We ran transition-state theory on HSE06-D3(BJ)//r2SCAN+rVV10 on the etch step (*Si)SiCl3 + *Si-Cl → *Si-*Si + SiCl4(g) (SiCl4 leaving, with a neighbour's Cl; once the site has reacted with 2 Cl2) on Si(100)-(2×1), with one Cl on each dimer atom (1.18 nm² cell) (remark: r2SCAN+rVV10 missed its lab check on barriers; includes the strain of a crowded layer) and found that its log10 k for crossing the barrier at 25 °C (k in s⁻¹) is 5.3, its log10 k for crossing the barrier at 250 °C (k in s⁻¹) is 8.9 and its log10 k for crossing the barrier at 600 °C (k in s⁻¹) is 10.8.
When the reaction O-HfCl3* + H2 → O-HfHCl2* + HCl (co-reactant's ligand exchange; following O-H* + HfCl4 → O-HfCl3* + HCl; the grafted Hf is bonded to one O and one OH of the surface) on α-cristobalite SiO₂(101) surface with a single-silanol density of 4.9 nm⁻² (lateral cell area of 1.63 nm²) is calculated with r2SCAN+rVV10, the Bader charge of reacting Hf (TS) is 2.51 e and the Bader charge of reacting Cl (TS) is -0.50 e.
We ran PBEsol + dilute-defect thermodynamics with r2SCAN vibrations on a vacancy on the Cu sublattice (VCu) in CuAl in C2/m (4-fold Wyckoff position on a mirror plane (site symmetry m), lowest form of this kind found, cell angle β of 125°) (remark: the same calculation in r2SCAN missed its lab check on diffusion in compounds) and found that its lg cd at thermal equilibrium, 400 °C, stoichiometric material, cd per lattice site is -3.4, its log10 ceq (per lattice site) at 400 °C, Al-rich by 0.2 at.% is -2.8 and its log10 ceq (per lattice site) at 400 °C, Cu-rich by 0.2 at.% is -3.9.
We ran r²SCAN on RuAl (CsCl prototype), Σ5 (310)[001] symmetric tilt GB, Cl on Al site (replacing the least crowded aluminum atom, one solute atom for every 0.84 nm²) (remark: not checked against measurements) and found that its E_seg relative to a substitutional site in bulk RuAl (negative if bound) is -1.83 eV.
We ran PBEsol (partly with r2SCAN force constants) + T-matrix and Boltzmann transport on a La dopant on a Zn site (LaZn) in ZnInGaO₄ in R3m (ordered host, defect charge +1, defect density 1E20/cm³, carrier scattering of phonons omitted, direction-averaged) (remark: the same calculation in r2SCAN missed its lab check on dopants that give free carriers; the defect's scattering is probably a little low; the real, disordered material conducts heat much less well; probably a little high, from the phonon mesh) and found that its loss of lattice thermal conductivity (LTC) at 300 K is 40 % and its increase in thermal resistivity at 300 K is 28 m K/kW.
We ran B2GP-PLYP-D3(BJ)//ωB97X-D3(BJ) on the formation of the MgCl⁺/F⁻ ion pair in electron collisions with free MgFCl molecules (remark: not checked against measurements) and found that its thermodynamic threshold (T = 0 K) is 10.31 eV.
We ran HSE06 on r2SCAN geometries on a Ga atom (bonded to 4 O at 1.81 to 1.89 Å) (the lower in coupling of 2 such) in amorphous indium gallium zinc oxide with an atomic ratio of In:Ga:Zn = 1:1:2 (no defects, quench #2) (remark: such values missed their lab check; a learned potential made the glass) and found that its C_Q(⁷¹Ga) is -13.3 MHz.
We ran r2SCAN+rVV10 on the band of the symmetric Hf-N stretch of N bonded to two C and Hf (mixed with the rock of CH3 bonded to N; one mode per cell) at the reacting site after the step Si-H* + Hf(NMe2)4 → Si-Hf(NMe2)3* + HNMe2 on H-saturated Si₀.₅Ge₀.₅(100)-(2×1) with one H per dimerized surface atom (A_cell = 1.2 nm²) (remark: one random arrangement of the alloy; the product may have lower forms) and found that its bond length averaged over the stretching bonds is 2.010 Å, its Cartesian IFC between the bonded atoms in the bond direction is 20.0 eV/Å² and its share of the assigned vibration in the band is 45 %.
When the recoil ejection of Cl from the surface of initially bare W(110), then modified (added Cl: 10.6 per nm²) (kick along the outward normal to the Cl atom, which has 1 Cl-W bond to the surface and is outermost, 0.85 nm² cell at 0 K) is calculated with r2SCAN molecular dynamics (remark: this method missed its lab check on differences between elements' cohesive energies; the fragment may still share charge with the slab where its flight was stopped), the threshold recoil energy Eth is 3.59 eV and the recoil threshold energy normalised by the frozen-atom removal energy is 1.00.
We ran one-shot HSE06 on r2SCAN+rVV10 orbitals and geometries on a vacuum-separated HfO₂ (100) slab containing 6 cation planes and constructed from the antipolar orthorhombic structure (space group Pbca) (indices based on a 10.0 × 5.2 × 5.0 Å unit cell, -1.5% in-plane biaxial strain, no adsorbates) (remark: not checked against measurements; the k-mesh can miss a band edge) and found that its ionisation potential referenced to the higher of the two faces' vacuum levels is 8.35 eV, its IP (surface with the lower vacuum level) is 8.01 eV, its higher-vacuum-level-side electron affinity is 2.99 eV, its lower-vacuum-level-side electron affinity is 2.65 eV and its computed Eg (counting any surface states) is 5.36 eV.
We ran r2SCAN+rVV10 on lone tin atom on a free-standing one-layer 1H-MoTe₂ membrane with one vacant Te column (two Te atoms missing) (TS for passing through the sheet) and found that its normal distance to the central plane of the 2D layer is 1.88 Å, its QB(Sn) is 0.07 e, its atomic moment of tin by Hirshfeld analysis is 0.58 μB, its net spin moment is 2 μB, its closest Sn–Mo distance is 2.71 Å and its deformation energy of the sheet is 1.49 eV.
When Zr₆CoAs₂ in P6̄2m (structure optimized with r2SCAN) is calculated with LAK + Boltzmann transport with a constant mean free path (remark: the same calculation in r2SCAN missed its lab check; so anisotropic that a polycrystal's value can lie far from the mean), the low-field ordinary Hall constant at 295 K for a field applied along the a direction (positive if hole-like) is -1.56 ×10⁻¹⁰ m³/C, the normal Hall coefficient at 295 K in a weak magnetic field parallel to c (negative for n-type conduction) is 12.5 ×10⁻¹⁰ m³/C and the low-field ordinary Hall constant at 295 K, averaged over field directions (positive if hole-like) is 3.12 ×10⁻¹⁰ m³/C.